Simulation summary

Crystal; Space group; Case; Theory; Result
N₇Nb₃Zr₄; C2/m; -; LDA; near-Fermi-level density of states (DOS, window half-width ≈ 0.4 eV) 0.364 states/eV per atom
AlIn₃N₄; Cm; -2.25% biaxial strain in the (010) plane, other dimensions held; PET-OMAD-S+D3(BJ) (machine-learned potential); "strain energy 16.22 meV atom⁻¹; mean in-plane stress (negative in compression) -8.677 GPa"